## intermetallic La2PdZn2 in C2/m, #12
DFT (r2SCAN) results
unscreened Drude plasma energy: 2.64 eV
minimum unscreened ħω_p over polarizations: 2.47 eV
lowest plasmon energy: 11.79 eV
negative of the ratio of the real to the imaginary part of the permittivity at 633 nm: 0.51
solar-weighted absorptance of an optically thick sample: 37 %
T_lum (film thickness 10 nm): 30 %